Crystal & Space group & Case & Theory & Remark & Result & experimental value \\
\hline
In2Te3 & - & Al substituting for In (site 1 of 2) in a sheet, 1 in 14 & HSE12 & - & theoretical widest DOS gap near the Fermi level EF 1.754 eV; theoretical energy gap between occupied and unoccupied states 1.754 eV & - \\
ZrPtAl & P-62m & - & PBEsol+SOC & - & theoretical band-gap energy 0.00 eV & - \\
Pd1 Pt2 Te6 & #162 & (11-20) surface plane, 10.5 Å thin film & r²SCAN+SOC & doubtful: the cell, or its vacuum, may be too small for this result & E_vac − EF 4.96 eV & - \\
Ti3Pt & Pm-3n & Bi substituting for Ti, 1 in 24 & r2SCAN & - & substitution energy E_sub 1.14 eV & - \\
Bi1 Ga1 Zr6 & #200 & germanium-for-gallium substitution (Ge(Ga)), 1-in-4 replacement & GAM & - & density of states within about 0.4 eV of the Fermi energy 1.259 states/eV per atom & - \\
In3P2As & C2 & neutral P vacancy (site 2 of 3), 36-atom cell & HSE06 & doubtful: a missing or small moment may come from starting with too little spin, or none & theoretical energy gap between occupied and unoccupied states 0.000 eV & - \\
VHfNbC3 & P3m1 & (11-20) surface, 9.4 Å film & HSE12s & - & theoretical band-gap energy 0.00 eV & - \\
Cr3Si-type Nb3Rh & - & hafnium-for-niobium substitution (Hf(Nb)), 1-in-24 replacement & LDA & - & density of states within about 0.4 eV of the Fermi energy 0.903 states/eV per atom & - \\
ordered CdS0.6Te0.4 & #44 & - & PET-OMat-S (machine-learned potential) & - & ΔEf -0.55 eV/atom & - \\
Mo1 N3 Y1 & #26 & (010) surface plane, 11.8 Å thin film & r²SCAN+D3(BJ) & - & surface energy σ 1.25 J/m^2 & - \\
Au2 Cu3 In1 & #189 & (10-10) surface plane, 12.7 Å thin film & optPBE-vdW & - & E_vac − EF 4.99 eV & - \\
Mn4 Sb3 Sn1 & #187 & - & PBEsol+DMFT & - & long-time d-shell moment in the paramagnet (maximum over sites) 2.889 Bohr magnetons; max. d-shell μ_inst 3.170 Bohr magnetons & - \\
Ni2 Pd1 Pt1 & #160 & (11-20) surface plane, 8.0 Å thin film & HSE06 & - & E_vac − EF 4.53 eV & - \\
chalcopyrite AgAlTe2 & - & - & PBEsol & - & theoretical widest DOS gap near the Fermi level EF 1.101 eV; theoretical energy gap between occupied and unoccupied states 1.101 eV & band gap 2.27 eV (chalcopyrite, direct) \\
Cu6 Lu1 O8 & #139 & nitrogen-for-oxygen substitution (N(O)), 1-in-16 replacement & r²SCAN+SOC & - & density of states within about 0.4 eV of the Fermi energy 0.435 states/eV per atom & - \\
A15 Mo3Ge & - & aluminum-for-molybdenum substitution (Al(Mo)), 1-in-24 replacement & GAM & - & density of states within about 0.4 eV of the Fermi energy 0.522 states/eV per atom & - \\
Au1 La2 & #62 & - & r²SCAN+SOC & - & density of states within about 0.4 eV of the Fermi energy 0.883 states/eV per atom & - \\
rhombohedral LaAlO3 & #167 & ruthenium-for-aluminum substitution (Ru(Al)), 25% Ru-doped & HSE06 & - & theoretical energy gap between occupied and unoccupied states 1.845 eV; total spin moment per cell 1 Bohr magnetons; largest local spin magnetic moment μ_spin 0.694 Bohr magnetons & - \\
C7 Si6 Ti1 & #44 & - & PBEsol & - & ΔEf -0.20 eV/atom & - \\
ordered GaP0.5Sb0.5 & - & (010) slab, ~7 Å slab cut parallel to {11-20} of the hexagonal parent structure, with In occupying the outermost Ga sites & PBEsol+D3(BJ) & - & E_vac − EF 4.31 eV & - \\
Cu2GeS2Se & Imm2 & - & r²SCAN+D3(BJ) & doubtful: it includes the strain energy of another functional's geometry & ΔEf -0.41 eV/atom & - \\
Pd2 Si2 Zr1 & #139 & neutral silicon vacancy (V(Si)), 25-atom host supercell, chemical potentials taken from the elemental phases & r2SCAN & - & formation energy E_f 2.12 eV & - \\
Al1 Rb1 S2 & #40 & (110) surface plane, 13.1 Å thin film & LDA & doubtful: it includes the strain energy of another functional's geometry & surface energy σ 0.61 J/m^2 & - \\
Fe2 O5 Zr1 & #63 & neutral interstitial oxygen (O(i)), 48-atom host supercell, chemical potentials taken from the elemental phases & OFR2 & doubtful: it includes the strain energy of another functional's geometry & formation energy E_f 0.45 eV & - \\